Calculated properties

1. A1 (fcc) Cu as an ideal crystal, pulled normal to (553) at 0 K with the lateral lattice held and no shear, in its smallest cell, which allows no slip, tension positive: DFT-PBEsol normal stress under 0% tensile strain 0.0 GPa, normal stress under 3% tensile strain 7.1 GPa, normal stress under 6% tensile strain 12.7 GPa, normal stress under 9% tensile strain 17.1 GPa, normal stress under 12% tensile strain 20.3 GPa, normal stress under 15% tensile strain 22.6 GPa
2. reaction Co(acac)3(g) + 2 SiH3N(CH3)2(g) → CoSi2(s) + 9/5 CH2CCCCH2(g) + 2 CH3NCH2(g) + 6 CO(g) + 109/10 H2(g), acac: acetylacetonate: optB88-vdW//rev-vdW-DF2 (remark: this method missed its lab check, putting depositions too far uphill) electronic energy change of the reaction, ΔE 18.19 eV, free energy change of the reaction at 200 °C, 1 bar of each gas 3.58 eV, free energy change of the reaction at 300 °C, 1 bar of each gas 1.08 eV, free energy change of the reaction at 400 °C, 1 bar of each gas -1.44 eV
3. CoCp(CO)2 adsorbed on chlorinated rutile TiO2(110), with 2.6 terminal Cl and 2.6 bridging Cl per nm², coverage 0.87 per nm², intact: r2SCAN+rVV10 shortest adsorbate–surface O–Ti distance 2.20 angstrom, largest change in Co-C bond length on adsorption 0.037 angstrom, largest change in C–C bond distance upon adsorption 0.025 angstrom, largest change in C-O bond length on adsorption 0.021 angstrom
4. ordered Mg0.25Zn0.75Se in P-43m, cubic, carbon at the zinc position (C_Zn), an ordered alloy: DFT (r2SCAN) (remark: the spin is unsure) local magnetic moment on the C atom in charge state +1, within its PAW sphere 0.40 μ_B, local magnetic moment on the C atom in charge state -1, within its PAW sphere 0.44 μ_B, local magnetic moment on the C atom in charge state -2, within its PAW sphere 0.63 μ_B, local magnetic moment on the C atom in charge state -3, within its PAW sphere 0.31 μ_B
5. AlN (P63mc) with Ge on 1.39% of the Al sites (6.7×10²⁰ cm⁻³), periodic array of neutral dopants, at the undoped r2SCAN lattice, no spin-orbit coupling: TASK on r2SCAN geometries (remark: not checked against measurements) calculated mean energy of the minority-spin Ge s level in the gap (above the valence band edge) 5.29 eV, calculated bottom of the minority-spin Ge s level in the gap (above the valence band edge) 5.14 eV, calculated top of the minority-spin Ge s level in the gap (above the valence band edge) 5.34 eV, filling of the minority-spin Ge s level in the gap 0.0 %, share on Ge of the minority-spin Ge s level in the gap 36 %
6. a Ga vacancy near the interface of pseudomorphic Al0.25Ga0.75N on GaN(0001), 1.0 Å into the GaN from interface 1, the Ga face, (0001), of GaN against Al0.25Ga0.75N, at a site bonded to 4 N: TASK (remark: one site in one model; the defect moves or rebonds away from this site; the same calculation in HSE06 missed its lab check) thermodynamic charge-state transition energy (+3/0) from the valence band top of GaN 0.03 eV
7. ZrO2 glass, reaction Zr-O + H2S → Zr-SH + H-O of one molecule with one Zr-O bond, at one 2.23 Å bond picked for a low transition state, with the attacked Zr bonded to 6 O, and the leaving O to 4 Zr at angles of 96°, 100° and 121° to the bond: rev-vdW-DF2 on r2SCAN+rVV10 geometries (remark: barely checked against measurements; a learned potential made the glass; other bonds change too; probably about 0.2 eV too low, to judge by coupled cluster on molecules; the search is unsure in glasses with a metal; includes the molecule's move from another atom, where it may react more easily; the attacked bond doesn't fully break) barrier height from the molecule's lowest-energy configuration adjacent to the bond 0.16 eV
8. the gas-phase protolysis TaBr5 + (CH3)2NNH2 → Ta(CH3N(CH3)NH)Br4 + HBr: ωB97M-V//ωB97X-D3(BJ) κ_Eckart (highest TS, 100 °C) 1, κ_Eckart (highest TS, 200 °C) 1, κ_Eckart (highest TS, 300 °C) 1, κ_Eckart (highest TS, 400 °C) 1
9. O/Ru(0001) at θ = 1/4 ML, hcp hollow sites, (2×2), band of the symmetric C-H stretch of CH3 bonded to Pt (2 modes per cell) at the reacting site after the step Pt(MeCp)Me3 → Pt(MeCp)Me2* + Me*, 1.0 nm² cell: DFT-PBEsol (remark: not checked against measurements; the product may have lower forms) IR intensity per cell with the field normal to the surface 6.5 km/mol
10. CH3 adsorbed on the Cl-precovered Si-terminated C54-TiSi2(111) surface (10.3 Cl/nm²), 1.36 nm² cell: rev-vdW-DF2 (remark: the surface itself rearranges; the layer rearranges into a lower form than its reference; an adsorbed state may be short-lived; the layer has a lower arrangement that the search missed; may include a further rebuilding of the surface) shortest C-Si distance (adsorbate C, surface Si) 1.90 angstrom, C–H bond length in the adsorbate 1.10 angstrom
11. H2 adsorbed on Al/Cu-terminated θ-CuAl2(101): rev-vdW-DF2 ΔE_ZPE upon adsorption 0.03 eV, net charge of the adsorbed species by Bader analysis -0.02 e, ΔΦ_ads at an area of 1.41 nm² per adsorbate -0.01 eV, ω_max of the adsorbate (harmonic) 4267 cm^-1
12. bare Mo(110), band of the antisymmetric Mo-C stretch of C bonded to three Mo and O (mixed with the skeletal bend at C bonded to three Mo and O; one mode per cell) at the reacting site after the step CoCp(CO)2 → Co(C5H5)(CO)* + CO*, 1.1 nm² cell: r2SCAN+rVV10 (remark: such values missed their lab check in r2SCAN+rVV10; the product may have lower forms) wave number (harmonic) 332 cm^-1, harmonic frequency with H replaced by D 332 cm^-1
13. the reaction RhCp(CO)2* + H* → Rh(CO)2* + CpH* on Rh(100): harmonic transition-state theory on optB88-vdW//rev-vdW-DF2 (remark: the same calculation in rev-vdW-DF2 missed its lab check on barriers; the saddle is only one stage's, and another may be higher; DFT didn't follow the whole path) log10 of the reverse reaction rate per site in s⁻¹ at unit coverages and 300 °C 3.4
14. MoO(CH3O)2Cl2···CH3OH precursor complex on the gas-phase protolysis pathway to MoO(CH3O)3Cl + HCl, singlet: ωB97X-D3(BJ) S_rel (298 K, 1 bar, separated reactants as zero) -158.1 J/(mol K), Hirshfeld charge of the first reactant fragment -0.12 e
15. SiF3-NHSiH3 + H3PO4 reaction in water (Si–N bond breaking, silicon nitride cluster model), no further explicit waters, etchant at 1 mol/L, associative path: DLPNO-CCSD(T)/CBS//B3LYP-D4 plus ωB97M-V/SMD solvation (remark: this method missed its lab check; no saddle was found, so a constrained structure stands in for it) relative Gibbs energy of TS1 (Si-O formation, 25 °C, separated reactants taken as zero) 31.5 kJ/mol
16. amorphous In-Ga-Zn-O (In:Ga:Zn = 1:3:2), O atom (bonded to 3 Ga; to 3 Ga and 1 Zn without the defect; 2.28 Å from the defect) at an O vacancy (charge 0; the missing O was bonded to 1 In, 2 Ga and 1 Zn; nearest metals In at 1.6 Å, Ga at 2.0 Å, Zn at 2.1 Å, Ga at 2.2 Å and Zn at 3.6 Å): LAK on r2SCAN geometries (remark: such values missed their lab check; a learned potential made the glass) ¹⁷O quadrupole coupling C_Q (eQV_zz/h) 3.64 MHz
17. amorphous In-Ga-Zn-O (In:Ga:Zn = 3:2:1), In atom (with a share of the trapped electrons; neighbours O at 2.15, 2.23, 2.23 and 2.33 Å; nearest metal Zn at 2.97 Å; 1.74 Å from the defect) at an O vacancy (charge 0; the missing O was bonded to 1 In, 1 Ga and 2 Zn; nearest metals In at 1.7 Å, Zn at 1.9 Å, Zn at 2.2 Å, Ga at 2.6 Å and In at 3.6 Å): LAK ΔSCF on r2SCAN geometries (remark: not checked against measurements; a learned potential made the glass; includes a lasting rearrangement of the glass) In 3d BE shift vs. mean In BE of the defect-free film -0.34 eV
18. polar orthorhombic (Pca21) ZrO2 with Sc on 3.12% of the cation sites and Cl on 1.56% of the anion sites, stress-free, one quasi-random Zr31ScO63Cl cell, lowest unconstrained path found for polarization reversal in 32 formula units: DFT-PBEsol (remark: not checked against measurements; the saddle is unconfirmed) switching barrier Eb 41.2 meV per formula unit
19. amorphous Ga2O3, Ga atom (bonded to 4 O; 3.89 Å from the defect) at an O vacancy holding one H (charge +1; as H on metal; the missing O was bonded to 3 Ga; nearest metals Ga at 1.9 Å, Ga at 2.2 Å, Ga at 2.6 Å, Ga at 2.7 Å and Ga at 2.9 Å): LAK on r2SCAN geometries (remark: such values missed their lab check; a learned potential made the glass) ⁷¹Ga QCC (C_Q) 21.0 MHz
20. Si-terminated NiSi2(111)/Ta-terminated TaN(0001) (WC type) coincidence interface with Al on the Ni site, one solute atom per 0.88 nm², matched at 7:12 surface cells, rotated by 10.9°, TaN strained by -1% and -1%: DFT-PBEsol (remark: the same calculation in r2SCAN missed its lab check; an idealized interface, with no sites tried inside the TaN; the conductor would break within itself first) Rice-Wang strengthening energy per solute atom (positive = strengthening, negative = embrittling), solute remaining on the NiSi2 surface 0.52 eV
21. β-Si3N4 in P63/m, C on Si's site next to Ge on Si's site, charge +1, spin 1/2, about C1 symmetry, nucleus: Ge with 4 N at 1.80 to 1.90 Å, part of the defect, 3.34 Å from the atom with the most spin: hybrid DFT (HSE06) (remark: the isotropic part lacks core polarization) isotropic component of the germanium-73 hyperfine tensor 1.47 MHz, b(⁷³Ge) (hyperfine tensor with A∥ = a + 2b) -0.10 MHz
22. V-substituted 2H-MoS2 (P63/mmc, 3.12% of Mo replaced, N_V = 5.8×10²⁰ cm⁻³), bulk layered crystal, periodic array of neutral dopants, at the undoped r2SCAN+rVV10 lattice: r2SCAN on r2SCAN+rVV10 geometries (remark: the same calculation in HSE06 missed its lab check) Δm*_opt/m*_opt due to SOC (undoped host, rigid bands, same p) 0.0 %
23. sandwich of non-crystalline Al2O3 between TiN(001) slabs (oxygen content raised by 5.2 atoms per nm²), N atom (bonded to 6 Ti at 2.10 to 2.17 Å; 3.0 Å from the defect's centre; 2.1 Å into the electrode from the electrode's outer plane) at O on N's site (4.3 Å into the electrode from the electrode's outer plane) in a stack: r2SCAN ΔSCF (remark: atoms' shifts narrowly missed their lab check; one small model of the interface; the stack has a lower, rebuilt form) N 1s CEBE (zero at EF, scale calibrated to one measured line) 397.17 eV, N 1s XPS peak shift on the binding-energy scale, measured from the mean position inside the defect-free electrode -0.11 eV
24. Ni_4 on hydroxylated monoclinic HfO2(-111), terminal OH density 2.3 nm⁻², bridging OH density 2.3 nm⁻², lowest form found, unreacted with the surface: rev-vdW-DF2 (remark: the same calculation in r2SCAN+rVV10 missed its lab check; the program warned about an electronic state) average binding energy per atom of the supported cluster, free-atom reference (positive = bound) 3.22 eV
25. amorphous ternary oxide containing indium and zinc in a mole ratio of 1 to 2, Zn atom (with a share of the trapped electrons; neighbours O at 1.99, 2.00 and 2.44 Å; nearest metal Zn at 2.41 Å; 1.46 Å from the defect) at an O vacancy with one H 2.9 Å away (charge -1; as H on metal; the missing O was bonded to 1 In and 3 Zn; the metals nearest to the vacant site are Zn at 1.5 Å, Zn at 1.6 Å, Zn at 1.9 Å, In at 2.7 Å and In at 2.9 Å): DFT (r2SCAN) (remark: a learned potential made the glass; metals trap two of the electrons, and in HSE06 such forms are almost never as stable as charge +1) change in atomic-sphere s occupancy Δns (same atom, with the defect minus without) 0.11
26. HfSiO4 in I4_1/amd, tetragonal, yttrium–vacancy complex (Y_Hf–V_O), in its lowest form at each charge: hybrid DFT (HSE06) (remark: not checked against measurements) V_rel (q = +1, EF = VBM) 8.2 Å³, ΔV_rel (q = +1, EF = EC) 12.1 Å³, biaxial strain coefficient of the formation energy ((001) plane, tensile strain positive) in charge state +1, Fermi energy at the valence-band maximum -128 meV/%, rate of change of the formation energy with uniaxial-stress tensile strain along [100], q = +1, Fermi energy at the valence band edge, lowest value over orientations -116 meV/%, max. dE_f/dε over orientations (uniaxial stress ∥ [100], tensile ε > 0, q = +1, EF = E_VBM) -6 meV/%
27. ferroelectric LiNbO3 in R3c, rhombohedral, platinum at the lithium position (Pt_Li): hybrid DFT (HSE06) (remark: this charge state isn't settled) minimum Pt–O interatomic distance in charge state +7 1.90 angstrom, displacement of Pt from the lattice site in charge state +7 0.29 angstrom, minimum Pt–O interatomic distance in charge state +4 1.90 angstrom, displacement of Pt from the lattice site in charge state +4 0.24 angstrom, minimum Pt–O interatomic distance in charge state +3 1.98 angstrom, displacement of Pt from the lattice site in charge state +3 0.25 angstrom
28. CpHf(NMe2)3 + clean Ta(110) adsorption system, coverage 0.81 per nm², intact: rev-vdW-DF2 (remark: the same calculation in r2SCAN+rVV10 missed its lab check; partly dissociated, with a bond stretched by over 18%) E_ads (negative for stable adsorption) -3.29 eV
29. H2 on N(CH3)2-covered, Al-terminated Al3Ti(110) (N(CH3)2 coverage 3.6 nm⁻²), 1.4 nm² cell: rev-vdW-DF2 (remark: this method missed its lab check on clean surfaces) adsorption energy (negative values indicate binding) -0.08 eV, change in E_ads with respect to the pristine surface (positive = less strongly bound) -0.02 eV
30. decomposition of TaI5* to TaI4* + I* over silicon-terminated TaSi2(10-12) with preadsorbed chlorine (7.9 atoms/nm²), 1.53 nm² cell: harmonic transition-state theory on rev-vdW-DF2 (remark: this method missed its lab check on clean surfaces' barriers; the surface itself rearranges; counts from the reactant's rearranged layer; the top may be too high, as its layer is in a higher form than the reactant's; may include a further rebuilding of the surface; any barrier to entering the layer is left out; only an estimate, as no saddle converged; may be too fast, as any rise to the separated fragments isn't counted) log10 of the unblocked reaction probability per gas-surface encounter at 300 °C (no blocking by the layer) -8.0
31. low-cristobalite SiO2 (101) facet terminated by single silanols at 4.9/nm², Cr atom (in C5CrO5; bonded to 5 C, and to O of the surface) of the adsorbed product of the step Cr(CO)6 → Cr(CO)5* + CO, coverage 0.61 per nm²: r2SCAN on r2SCAN+rVV10 geometries (remark: the product may have lower forms) ground-state Bader charge of Cr 1.24 e, atoms-in-molecules (AIM) charge on Cr with the core vacancy present and its charge counted 1.06 e, ΔN_Bader of the adsorbate (core-hole state minus ground state, overestimates charge transfer) 0.09
32. the gas-phase ligand exchange MoF5 + SiCl4 → MoClF4 + SiCl3F: r2SCAN-D4//ωB97X-D3(BJ) (remark: not checked against measurements) Δ‡H at 298 K (doublet PES, referenced to separated reactants) 25.3 kJ/mol